r²SCAN predicts that GaZn₂Mn in I4/mmm, #139 has an interband ε2 averaged over 800–2500 nm of 34.
r²SCAN gives ordered CaPd₂Sb₀.₅As₁.₅ in P4̄m2, #115 an interband ε2 averaged over 800–2500 nm of 37.